rock-salt cobalt mononitride was studied in MACE-MPA-0 (machine-learned potential), where its ΔHf equals 0.45 eV per atom.